crystal, system, functional, mean binding energy of the H [eV], "swelling with the H, against the emptied crystal [%]", energy above rivals with all the H removed [meV per atom], size of the swelling with its H [%]
double hexagonal close-packed iron(I) hydride, element: H, DFT-r2SCAN, -0.01, 12.3, 131, 12.32